With DFT-r2SCAN, we obtain for Pr3Ni (space group Pnma, orthorhombic) (remark: metallic, and in good metals electrons carry most of the heat) a Pugh ratio (K/G) of 2.72, a longitudinal speed of sound of 2.90 km s⁻¹, a v_t of 1.44 km s⁻¹, a mean sound velocity v_m of 1.62 km s⁻¹, a Debye characteristic temperature of 156 K and a κ_min of 0.34 W/mK.
With DFT-r2SCAN, we obtain for CoPtZn2 (space group Fm-3m) (remark: metallic, and in good metals electrons carry most of the heat) a Pugh ratio (K/G) of 2.97, a longitudinal speed of sound of 4.40 km s⁻¹, a v_t of 2.12 km s⁻¹, a mean sound velocity v_m of 2.39 km s⁻¹, a Debye characteristic temperature of 300 K and a κ_min of 0.86 W/mK.
Calculations on Zr2TaCo2 (space group Immm, orthorhombic) with DFT-r2SCAN (remark: metallic, and in good metals electrons carry most of the heat) yield a Pugh ratio (K/G) of 3.78, a longitudinal speed of sound of 4.85 km s⁻¹, a v_t of 2.14 km s⁻¹, a mean sound velocity v_m of 2.42 km s⁻¹, a Debye characteristic temperature of 281 K and a κ_min of 0.77 W/mK.
With DFT-r2SCAN, we obtain for pyrite-type RhSe2 (remark: metallic, and in good metals electrons carry most of the heat) a Pugh ratio (K/G) of 2.22, a longitudinal speed of sound of 5.02 km s⁻¹, a v_t of 2.66 km s⁻¹, a mean sound velocity v_m of 2.97 km s⁻¹, a Debye characteristic temperature of 335 K and a κ_min of 0.82 W/mK.
Calculations on Zr6TiSb2 (space group P-62m) with DFT-r2SCAN (remark: metallic, and in good metals electrons carry most of the heat) yield a Pugh ratio (K/G) of 2.04, a longitudinal speed of sound of 5.03 km s⁻¹, a v_t of 2.74 km s⁻¹, a mean sound velocity v_m of 3.06 km s⁻¹, a Debye characteristic temperature of 323 K and a κ_min of 0.74 W/mK.
With DFT-r2SCAN, we obtain for CuSc5S8 (space group F-43m, cubic) a Pugh ratio (K/G) of 2.85, a longitudinal speed of sound of 6.18 km s⁻¹, a v_t of 3.02 km s⁻¹, a mean sound velocity v_m of 3.40 km s⁻¹, a Debye characteristic temperature of 366 K and a κ_min of 0.89 W/mK.
Calculations on PdZn15 (space group P-6m2) with DFT-r2SCAN (remark: metallic, and in good metals electrons carry most of the heat) yield a Pugh ratio (K/G) of 2.16, a longitudinal speed of sound of 4.58 km s⁻¹, a v_t of 2.45 km s⁻¹, a mean sound velocity v_m of 2.74 km s⁻¹, a Debye characteristic temperature of 338 K and a κ_min of 0.91 W/mK.
With DFT-r2SCAN, we obtain for AgCoCr4Se8 (space group F-43m, cubic) (remark: metallic, and in good metals electrons carry most of the heat) a Pugh ratio (K/G) of 3.25, a longitudinal speed of sound of 4.28 km s⁻¹, a v_t of 2.00 km s⁻¹, a mean sound velocity v_m of 2.25 km s⁻¹, a Debye characteristic temperature of 243 K and a κ_min of 0.60 W/mK.
Calculations on Y3RhPd2Sn3 (space group P-62m) with DFT-r2SCAN (remark: metallic, and in good metals electrons carry most of the heat) yield a Pugh ratio (K/G) of 2.51, a longitudinal speed of sound of 4.50 km s⁻¹, a v_t of 2.30 km s⁻¹, a mean sound velocity v_m of 2.57 km s⁻¹, a Debye characteristic temperature of 276 K and a κ_min of 0.66 W/mK.
Calculations on TiPdZn (space group P63/mmc) with DFT-r2SCAN (remark: metallic, and in good metals electrons carry most of the heat) yield a Pugh ratio (K/G) of 2.64, a longitudinal speed of sound of 5.21 km s⁻¹, a v_t of 2.62 km s⁻¹, a mean sound velocity v_m of 2.93 km s⁻¹, a Debye characteristic temperature of 356 K and a κ_min of 0.97 W/mK.
With DFT-r2SCAN, we obtain for Cr3Se2S2 (space group C2/m, monoclinic) (remark: metallic, and in good metals electrons carry most of the heat) a Pugh ratio (K/G) of 1.98, a longitudinal speed of sound of 5.12 km s⁻¹, a v_t of 2.81 km s⁻¹, a mean sound velocity v_m of 3.14 km s⁻¹, a Debye characteristic temperature of 351 K and a κ_min of 0.84 W/mK.
Calculations on Ca(N3)2·2H2O (space group P2_1/c, monoclinic) with r2SCAN+rVV10 yield a Pugh ratio (K/G) of 2.18, a longitudinal speed of sound of 5.88 km s⁻¹, a v_t of 3.14 km s⁻¹, a mean sound velocity v_m of 3.51 km s⁻¹, a Debye characteristic temperature of 487 K and a κ_min of 1.5 W/mK.